Calculated properties

crystal  case  functional  remark  result
F occupying the oxygen site in a-InGaZnO$_{4}$  O position, pre-defect bond distances (Å): 1.97 (Zn), 2.01 (Ga), 2.11 (In), 2.54 (In)  DFT (r2SCAN)  a learned potential made the glass; not checked against measurements; one site in one model; in a larger cell the conduction band may take its electrons; includes a lasting rearrangement of the glass; a lower form of another sort isn't counted  (1+/1-) transition level below the conduction band -0.98 eV
chlorine incorporated in place of oxygen in an amorphous In-Zn-O network (In-to-Zn ratio of 1 to 1)  mean across sites  hybrid DFT (HSE06)  a learned potential made the glass; not checked against measurements; some sites trap no further electrons; some of its traps are shallow in r2SCAN, and may ionise in a larger cell  (1+/1-) transition level below the conduction band -1.04 eV
N on O's site in amorphous In-Ga-Zn oxide (In:Ga:Zn = 2:2:1)  at an O site originally bonded to Ga at 1.86 Å, In at 2.09 Å, In at 2.23 Å  HSE06 (relaxed in HSE06)  a learned potential made the glass; not checked against measurements, and a related check on crystals missed; the RPA puts such levels lower in energy; one site in one model; includes a lasting rearrangement of the glass  (1+/1-) transition level below the conduction band 0.96 eV
fluorine substituting for oxygen in amorphous indium gallium zinc oxide (In:Ga:Zn = 3:2:1)  in place of an O atom that had three In nearest neighbors at 2.08, 2.13 and 2.27 Å  DD-PBE0  a learned potential made the glass; not checked against measurements; one site in one model  (1+/1-) transition level below the conduction band -0.10 eV
interstitial oxygen in amorphous indium gallium zinc oxide (In:Ga:Zn = 1:1:2)  at a site where it rests at charge 0 as a peroxide ion, with O bonded to Zn at 1.98 Å, In at 2.30 Å, In at 2.33 Å, and O bonded to Zn at 2.05 Å, Zn at 2.30 Å  DFT (r2SCAN)  a learned potential made the glass; not checked against measurements, and a related check on crystals missed; a single hole may be bound too weakly; one site in one model  (1-/2-) double acceptor level below the conduction band 0.84 eV; (1-/2-) double acceptor level above the valence band 0.48 eV
interstitial oxygen in amorphous indium gallium zinc oxide (In:Ga:Zn = 2:3:1)  site forming a peroxide in charge state 0, one O bonded to Ga (1.97 Å) and two In (2.33 and 2.58 Å), the other to two In (2.29 and 2.43 Å)  hybrid DFT (HSE06)  a learned potential made the glass; not checked against measurements, and a related check on crystals missed; the RPA puts such levels lower in energy; one site in one model  (0/2-) transition level below the conduction band 1.26 eV
nitrogen incorporated in place of oxygen in an amorphous In-Zn-O network (In-to-Zn ratio of 2 to 1)  O site, d(O–Zn) = 2.07, 2.10 Å and d(O–In) = 2.17, 2.32 Å in the pristine structure  hybrid DFT (HSE06)  a learned potential made the glass; not checked against measurements, and a related check on crystals missed; the RPA puts such levels lower in energy; one site in one model  (1+/1-) transition level below the conduction band 0.37 eV
oxygen interstitial (O_i) in amorphous In-Ga oxide with In:Ga = 1:1  site whose relaxed q = 0 state is a peroxy group, bonds in Å: first O to Ga 1.90 and In 2.43, second O to In 2.12 and 2.14  hybrid DFT (HSE06)  a learned potential made the glass; not checked against measurements, and a related check on crystals missed; the RPA puts such levels lower in energy; one site in one model  (0/2-) transition level below the conduction band 0.73 eV